Calculated properties

formula	symmetry	functional	net spin moment [μ_B/atom]
Sr2ZnSi2O7 (distrontium zinc disilicate)	#113	r²SCAN	0.00
Ba2GaH6(BH4)	R3m	GGA-PBE	0.00
AcSbTe	#139	rev-vdW-DF2	0.00
KSbCl6	#15	r2SCAN+rVV10	0.00
RhTl2	I4/mcm	GGA-PBE	0.00
ordered TlI0.5Br0.5	#51	r2SCAN+rVV10	0.00
LaRh2Ge2	#139	r2SCAN+rVV10	0.00
LiSiC	#164	r2SCAN+rVV10	0.00